DFT results

compound; symmetry; method; remark; result; measured
CoMnPr; Ima2, No. 46; MACE-MPA-0 (machine-learned potential); doubtful: it relaxed to a cell whose proportions differ from the given one's by over 8%; "G_VRH 20.75 GPa; Hill-averaged Young's modulus 57.02 GPa; Poisson's ratio ν_H in the Hill approximation 0.374; longitudinal sound velocity v_l (polycrystalline) 3.603 km s⁻¹; S-wave velocity of the polycrystalline material 1.615 km s⁻¹; Debye temperature from elastic constants 208.0 K"; -
BrInO3Sn; Pmmm, No. 47; PBEsol; -; maximum distance from In to its first-shell neighbors 2.001 Å; -
O2Si; C2, No. 5; PBE+D3; -; calculated energy gap 6.17 eV; O2Si (phase not stated): band gap = 9.0 eV (300 K)
AuCl6K2Y; Fm-3m, No. 225; r2SCAN; -; atomic volume 29.9 Å3/atom; -